## CdZn4Te5 (Cm), neutral Zn vacancy (site 4 of 4), 30-atom cell
DFT (r2SCAN) results
mean outward shift of the defect site's first shell of neighbours: -0.133 Å
largest shift of a host atom: 0.233 Å

## hexagonal Pt$_{2}$SnBi (P$\bar{6}$m2), point defect Bi$_{Pt}^{×}$, supercell of 32 atoms
DFT (r2SCAN) results
mean outward shift of the defect site's first shell of neighbours: 0.164 Å
largest shift of a host atom: 0.227 Å

## GaAlSe3 (R3c), neutral Ga-on-Al antisite, 30-atom cell
DFT (r2SCAN) results
mean outward shift of the defect site's first shell of neighbours: 0.030 Å
largest shift of a host atom: 0.057 Å

## monoclinic Hg$_{3}$Zn$_{3}$SeTe$_{5}$ (Pm), point defect V$_{Hg}^{×}$ (site 2 of 3), supercell of 24 atoms
DFT (r2SCAN) results
mean outward shift of the defect site's first shell of neighbours: -0.284 Å
largest shift of a host atom: 0.344 Å